Compound  System  Functional  Remark  Computed initial thin-slab band gap including surface states [eV]  E_HOMO − E_vac of the slab before reaction [eV]  pre-reaction lowest unoccupied energy level of the slab with respect to vacuum [eV]  Computed band gap of the thin slab at the transition state, including surface states [eV]  Computed bandgap of the thin slab with surface states in the adsorbed-product configuration [eV]
(100)-oriented Si0.5Ge0.5 with a 2×1 surface whose dimer atoms each carry one H  etch step (*Ge)(*GeH)(*Si)SiH + HF(g) → (*Ge)(*GeH)SiHF + *SiH (HF breaking the Si-Si back bond), initial d(Si–H) = 1.49 Å, d(Si–Si) = 2.36 Å, d(Si–Ge) = 2.40 and 2.45 Å at the reacting Si, 2.36 Å bond cleaved, 1.22 nm² supercell  HSE06-D3(BJ)//r2SCAN+rVV10  its k-points omit Γ, so the gap may be too wide; one random arrangement of the alloy  2.07  -5.27  -3.20  2.09  2.15